DFT results

With r2SCAN on HSE06 geometries, we obtain for the H_{i} defect in ordered Hf0.5Zr0.5O2 (Pc) (polar orthorhombic phase, Hf and Zr in alternate (001) planes, charge 0, spin 1/2, about C1 symmetry, nucleus: Zr with 7 O at 2.03 to 2.29 Å, 3.55 Å from the atom with the most spin) (remark: hardly checked against measurements for such a metal; this charge is never the stable one; the orbital term is left out, and may be large; the isotropic part lacks core polarization; in a test radical the isotropic part was over 25% off the all-electron value) a ⁹¹Zr anisotropic hyperfine coupling constant b (A∥ = a + 2b) of -0.66 MHz.